First-principles data

Mo at the Σ9 (114)[1-10] symmetric tilt grain boundary in fcc Ir, 0.8 solute atoms per nm² / DFT (PBEsol) (remark: the same calculation in r2SCAN missed its lab check; a lower structure may exist) / energy change on moving the solute from its most stable bulk Ir site to the most stable segregation site (negative if bound) -0.41 eV